- the first intermediate in the aqueous cleavage of the Si-Si bond of SiF-Si at a corner of a ten-atom cage cut from silicon and capped with H, as on a (111) face (a cluster model of silicon) by OH⁻, 3 further explicit waters, etchant at 1 mol/L, associative path; at this point: adduct: ωB97M-V/SMD//B3LYP-D4 Si–Si(leaving group) Wiberg bond index 0.91, intrinsic atomic orbital partial charge on the central silicon atom 0.80 e, IAO atomic charge on the departing Si atom 0.15 e, Wiberg bond order of the new Si–O bond 0.66
- first transition state in the aqueous oxidation of the Si-Si bond of Si(SiH3)F2-SiH3 (a cluster model of silicon) by H2O2 with HCl, 3 further explicit waters, etchant at 1 mol/L, its parts already together, multistep oxidation; at this point: Si-O forms and H transfer: ωB97M-V/SMD//B3LYP-D4 Si–Si(leaving group) Wiberg bond index 0.91, intrinsic atomic orbital partial charge on the central silicon atom 1.14 e, IAO atomic charge on the departing Si atom 0.33 e, Si-O Wiberg bond order (forming bond) 0.40
- the first transition state in the aqueous oxidation of the Si-Si bond of Si(OH)2-Si on an edge of a ten-atom cage cut from silicon and capped with H, as on a (100) face (a cluster model of silicon) by H2O2, 3 further explicit waters, etchant at 1 mol/L, multistep oxidation; at this point: Si-O forms and H transfer: ωB97M-V/SMD//B3LYP-D4 Si–Si(leaving group) Wiberg bond index 0.86, intrinsic atomic orbital partial charge on the central silicon atom 1.19 e, IAO atomic charge on the departing Si atom -0.06 e, Si-O Wiberg bond order (forming bond) 0.33
- first transition state in the aqueous cleavage of the Si-Si bond of SiH2(OH)-Si(SiH3)(GeH3)2 (a cluster model of SiGe) by HF2⁻, 3 further explicit waters, etchant at 1 mol/L, associative path; at this point: Si-F forms and 2 H transfers: ωB97M-V/SMD//B3LYP-D4 Si–Si(leaving group) Wiberg bond index 0.94, intrinsic atomic orbital partial charge on the central silicon atom 0.90 e, IAO atomic charge on the departing Si atom -0.12 e, Si-F Wiberg bond order (forming bond) 0.14
- first transition state in the aqueous cleavage of the Si-Si bond of Si(OH)-Si across the dimer of a nine-atom cage cut from Si(100) and capped with H (a cluster model of silicon) by HF2⁻, 3 further explicit waters, etchant at 1 mol/L, associative path; at this point: Si-F forms and 2 H transfers: ωB97M-V/SMD//B3LYP-D4 Si–Si(leaving group) Wiberg bond index 0.91, intrinsic atomic orbital partial charge on the central silicon atom 0.69 e, IAO atomic charge on the departing Si atom 0.01 e, Si-F Wiberg bond order (forming bond) 0.18
- second transition state in the aqueous oxidation of the Si-Si bond of Si(OH)F-Si on an edge of a ten-atom cage cut from silicon and capped with H, as on a (100) face (a cluster model of silicon) by peracetic acid, 3 further explicit waters, etchant at 1 mol/L, multistep oxidation; at this point: Si-O forms, Si-Si breaks, O-O breaks and H transfer: ωB97M-V/SMD//B3LYP-D4 Si–Si(leaving group) Wiberg bond index 0.72, intrinsic atomic orbital partial charge on the central silicon atom 1.25 e, IAO atomic charge on the departing Si atom -0.01 e
- the first transition state in the aqueous oxidation of the Si-Si bond of SiH2(OH)-Si(SiH3)(GeH3)2 (a cluster model of SiGe) by H2O2, 3 further explicit waters, etchant at 1 mol/L, multistep oxidation; at this point: Si-O forms and 2 H transfers: ωB97M-V/SMD//B3LYP-D4 Si–Si(leaving group) Wiberg bond index 0.88, intrinsic atomic orbital partial charge on the central silicon atom 0.92 e, IAO atomic charge on the departing Si atom -0.16 e, Si-O Wiberg bond order (forming bond) 0.43
- first intermediate in the aqueous cleavage of the Si-Si bond of Si(OH)3-SiH3 (a cluster model of silicon) by F⁻, 3 further explicit waters, etchant at 1 mol/L, associative path; at this point: adduct: ωB97M-V/SMD//B3LYP-D4 Si–Si(leaving group) Wiberg bond index 0.86, intrinsic atomic orbital partial charge on the central silicon atom 1.56 e, IAO atomic charge on the departing Si atom 0.25 e, Wiberg bond order of the new Si–F bond 0.43
- first transition state in the aqueous cleavage of the Si-Si bond of SiF2-Si on an edge of a ten-atom cage cut from silicon and capped with H, as on a (100) face (a cluster model of silicon) by water, 3 further explicit waters, in pure water, associative path; at this point: Si-O forms and H transfer: ωB97M-V/SMD//B3LYP-D4 Si–Si(leaving group) Wiberg bond index 0.90, intrinsic atomic orbital partial charge on the central silicon atom 1.23 e, IAO atomic charge on the departing Si atom -0.03 e, Si-O Wiberg bond order (forming bond) 0.47
- third transition state in the aqueous oxidation of the Si-Si bond of Si(OH)3-SiH3 (a cluster model of silicon) by H2O2, 2 further explicit waters, etchant at 1 mol/L, multistep oxidation; at this point: Si-O forms, Si-Si breaks, O-O breaks and H transfer: ωB97M-V/SMD//B3LYP-D4 Si–Si(leaving group) Wiberg bond index 0.64, intrinsic atomic orbital partial charge on the central silicon atom 1.63 e, IAO atomic charge on the departing Si atom 0.30 e
- second transition state in the aqueous oxidation of the Si-Si bond of Si(AsH2)(SiH3)(OH)-SiH3 (a cluster model of silicon with arsenic) by peracetic acid, 3 further explicit waters, etchant at 1 mol/L, multistep oxidation; at this point: Si-O forms, Si-Si breaks and O-O breaks: ωB97M-V/SMD//B3LYP-D4 Si–Si(leaving group) Wiberg bond index 0.79, intrinsic atomic orbital partial charge on the central silicon atom 0.85 e, IAO atomic charge on the departing Si atom 0.34 e
- first transition state in the aqueous oxidation of the Si-Si bond of SiH2(OH)-Si(SiH3)(GeH3)2 (a cluster model of SiGe) by peracetic acid, 3 further explicit waters, etchant at 1 mol/L, multistep oxidation; at this point: Si-O forms and H transfer: ωB97M-V/SMD//B3LYP-D4 Si–Si(leaving group) Wiberg bond index 0.89, intrinsic atomic orbital partial charge on the central silicon atom 0.95 e, IAO atomic charge on the departing Si atom -0.16 e, Si-O Wiberg bond order (forming bond) 0.40